Mn5Co6Ga (Cmmm, No. 65) / PBEsol / magnetic moment: 1.67 μB/atom
Pb2CSn (Ama2, No. 40), ε_biax = +1% in the (001) plane / PET-OMAD-S (machine-learned potential) / energy relative to the unstrained cell: 1.430 meV/atom / mean in-plane stress, positive in tension: 0.867 GPa
TaMnPd6 (P4/mmm, No. 123) / LDA / magnetic moment: 0.56 μB/atom
Ag3In (I4/mmm, No. 139) / BLYP / density of states within about 0.2 eV of the Fermi level: 0.314 states/eV per atom / mean Fermi velocity: 11.88 10⁵ m/s
Ba2CuFeO3S (P4/nmm, No. 129), ε_biax = -1.2% in the (100) plane / PBEsol / computed band gap: 0.00 eV
Zr6CSb (R-3, No. 148) / HSE06 / bulk modulus: 117 GPa
Cu2ZrSe2Te (Imm2, No. 44) / r2SCAN / volume: 24.8 Å³/atom
WSbBi (I4/mmm, No. 139) / LDA / density of states within about 0.2 eV of the Fermi level: 0.460 states/eV per atom
C28H30O2S2 (P-1, No. 2), external pressure of 3 GPa / HSE06+D3(BJ) (remark: doubtful: the cell isn't fully relaxed) / electron effective mass: 1.22 m_e
UAl3 (Pm-3m, No. 221) / PBEsol / magnetic moment: 0.00 μB/atom
Ba2SeH2 (I4/mmm, No. 139), under uniaxial strain of -0.8% in the [100] direction / PBEsol (remark: doubtful: two programs disagree under PBEsol) / hole mass (harmonic mean over directions): 1.625 m_e
ZrP2O6F2 (P-3m1, No. 164) / MS0 / electron effective mass: 1.12 m_e
Mg2Au5P2 (P4/mmm) / HSE06 / density of states within about 0.2 eV of the Fermi level: 0.177 states/eV per atom
Hg3Zn3Se4Te2 (P3m1, No. 156), ε_biax = +1% in the (0001) plane / r2SCAN / strain normal to the (0001) plane: -0.764 %
RbCaCl3 (P4/mbm, No. 127) / HSE06 / volume: 30.8 Å³/atom
ordered Hf0.5Ti0.5MoO4 (P2/m, No. 10) / WC / density of states within about 0.4 eV of the Fermi level: 0.431 states/eV per atom / spin polarisation near the Fermi level: 79.67 % / largest spin moment on one atom: 1.516 μB